First-principles data

compound; system; theory; remark; reverse activation energy relative to the separately adsorbed products [eV]; transition-state energy relative to that on the clean surface, both referenced to the gas phase [eV]
Mo–I bond scission in MoI* to give Mo* and I* on Si-modified Mo(110) (14.3 Si adatoms per nm²); 1.12 nm² cell; RPBE//rev-vdW-DF2; "the surface itself rearranges; the layer rearranges into a higher form than its reference, and a lower one may exist; the top lies below the separated reactants or products"; -0.34; -0.18